First-principles data

crystal & space group & system & theory & remark & result & lab value \\
\hline
gersdorffite (nickel arsenic sulfide) & P2_13, #198 & neutral antisite sulfur on the arsenic sublattice (S(As)), 24-atom cell & r²SCAN & - & DOS near EF (about ±0.4 eV) 0.522 states/eV per atom & - \\
SrMgIrGe2 & I-4m2, #119 & - & PBEsol & - & DOS near EF (about ±0.4 eV) 0.558 states/eV per atom & - \\
Ta2Nb2MoSe10 & Cm, #8 & bismuth at the selenium position (Bi(Se)) (site 8 of 10), 1 in 30 & HSE06+D3(BJ) & doubtful: the cells may differ in a second way, such as a distortion that only some of them made, so their differences needn't come from the stated change & DOS near EF (about ±0.4 eV) 0.354 states/eV per atom & - \\
IrRh6Zn & P4/mmm, #123 & neutral antisite iridium on the zinc sublattice (Ir(Zn)), 32-atom cell & r²SCAN & - & DOS near EF (about ±0.4 eV) 1.022 states/eV per atom & - \\
Sc2RuAgC & P4/mmm, #123 & iron at the ruthenium position (Fe(Ru)), 1 in 6 & GAM & - & DOS near EF (about ±0.4 eV) 0.599 states/eV per atom; spin polarization near the Fermi level -8.13 %; net μ_spin per cell 0.913 Bohr magnetons; maximum local spin moment 1.951 Bohr magnetons & - \\
SrMg6Sn2 & P4/mmm & neutral Sr vacancy, 36-atom cell & BEEF-vdW & - & DOS near EF (about ±0.4 eV) 0.356 states/eV per atom & - \\
HfZr2 & P6/mmm & neutral Zr vacancy, 36-atom cell & N12 & - & DOS near EF (about ±0.4 eV) 1.105 states/eV per atom & - \\
Zr3AlN2 & P6_3/mmc, #194 & hafnium at the zirconium position (Hf(Zr)) (6-fold site), 1 in 24 & PBEsol & - & DOS near EF (about ±0.4 eV) 0.452 states/eV per atom & - \\
Sr2CaCu2 & P4/mbm, #127 & yttrium at the calcium position (Y(Ca)), 1 in 6 & N12 & - & DOS near EF (about ±0.4 eV) 0.682 states/eV per atom & - \\
TiCu5In2 & P4/mmm, #123 & neutral antisite copper on the indium sublattice (Cu(In)) (14-fold site), 32-atom cell & optPBE-vdW & - & DOS near EF (about ±0.4 eV) 0.453 states/eV per atom & - \\
Sr2Fe2OSe2F2 & I4/mmm & neutral Fe vacancy, 36-atom cell & r²SCAN+rVV10 & - & DOS near EF (about ±0.4 eV) 0.191 states/eV per atom; spin polarization near the Fermi level -90.12 %; net μ_spin per cell 30 Bohr magnetons; maximum local spin moment 3.627 Bohr magnetons & - \\
HfPo (11-20) & P6_3/mmc, #194 & 3.7 Å film & WC & - & DOS near EF (about ±0.4 eV) 1.472 states/eV per atom & - \\
MoCu2Al6 & P-3m1 & - & PBEsol+SOC & - & DOS near EF (about ±0.4 eV) 0.423 states/eV per atom & - \\
BaSr3La2O6 & C2 & - & TM & - & DOS near EF (about ±0.4 eV) 0.269 states/eV per atom & - \\
Pt3AgCu8 & Pmmm & Zn substituting for Pt (next to 12 Cu), 1 in 12 & r²SCAN & - & DOS near EF (about ±0.4 eV) 0.351 states/eV per atom & - \\
Ca2Zn4AlGe3 & P-4m2, #115 & neutral aluminum self-interstitial (Al(i)), 40-atom cell & vdW-DF-cx & - & DOS near EF (about ±0.4 eV) 0.216 states/eV per atom & - \\
YHf5N6 & C2/m, #12 & neutral missing hafnium atom (V(Hf)) (site 2 of 3), 36-atom cell & r²SCAN & - & DOS near EF (about ±0.4 eV) 0.220 states/eV per atom & - \\
Ni5AuSn2 & Ama2, #40 & neutral missing gold atom (V(Au)), 48-atom cell & PBEsol & - & DOS near EF (about ±0.4 eV) 0.727 states/eV per atom & - \\
D022 vanadium trialuminide & I4/mmm, #139 & manganese at the aluminum position (Mn(Al)) (site 1 of 2), 16.7% Mn & LDA & - & DOS near EF (about ±0.4 eV) 0.863 states/eV per atom; spin polarization near the Fermi level 3.54 %; net μ_spin per cell 0.766 Bohr magnetons; maximum local spin moment 0.682 Bohr magnetons & - \\
CaAuZnGa2 & Imm2 & neutral Ca-on-Ga antisite (4-fold site), 25-atom cell & r²SCAN+SOC & - & DOS near EF (about ±0.4 eV) 0.374 states/eV per atom & - \\
Pd3Ge4 & R-3m, #166 & cobalt at the palladium position (Co(Pd)) (next to 7 Ge and 1 Pd), 1 in 12 & HISS & - & DOS near EF (about ±0.4 eV) 0.277 states/eV per atom & - \\
SRO (SrRuO3) & Imma, #74 & - & MGGAC & - & DOS near EF (about ±0.4 eV) 0.272 states/eV per atom; spin polarization near the Fermi level -97.11 %; maximum local spin moment 1.442 Bohr magnetons & SrRuO3 (perovskite, Pnma): ordered moment = 1.4 μB (for Ru, neutron diffraction) \\
Mo3VS3Se5 & P3m1, #156 & arsenic at the selenium position (As(Se)) (site 4 of 5), 1 in 15 & rVV10 & - & DOS near EF (about ±0.4 eV) 0.344 states/eV per atom; spin polarization near the Fermi level -16.62 %; net μ_spin per cell 2.372 Bohr magnetons; maximum local spin moment 0.753 Bohr magnetons & - \\
Mg2Pt3Ga2 & R-3m, #166 & - & r²SCAN & - & DOS near EF (about ±0.4 eV) 0.218 states/eV per atom & - \\
Zr2MoRh & P4/mmm, #123 & niobium at the molybdenum position (Nb(Mo)), 1 in 8 & PBEsol & - & DOS near EF (about ±0.4 eV) 0.814 states/eV per atom & - \\
Ta5Nb3C2N2 & P3m1 & neutral Nb vacancy (site 2 of 3), 48-atom cell & LDA & - & DOS near EF (about ±0.4 eV) 0.417 states/eV per atom & - \\
AgAl6 & R-3m, #166 & lithium at the silver position (Li(Ag)), 1 in 4 & SOGGA & - & DOS near EF (about ±0.4 eV) 0.345 states/eV per atom & - \\
CrB-type yttrium monosilicide & - & - & BLYP & - & DOS near EF (about ±0.4 eV) 0.574 states/eV per atom & - \\
Zr2Rh3Si & R-3m, #166 & indium at the silicon position (In(Si)), 1 in 4 & PBEsol & - & DOS near EF (about ±0.4 eV) 0.694 states/eV per atom & - \\
TaVB3 & Cmcm, #63 & - & HSE06 & - & DOS near EF (about ±0.4 eV) 0.255 states/eV per atom & - \\
TaPtSe2Te2 & P-3m1, #164 & neutral antisite selenium on the platinum sublattice (Se(Pt)), 24-atom cell & r²SCAN+rVV10 & - & DOS near EF (about ±0.4 eV) 0.356 states/eV per atom & - \\
ordered CaGa0.5Al0.5 & Cmcm, #63 & - & v2-sregTM & - & DOS near EF (about ±0.4 eV) 0.607 states/eV per atom & - \\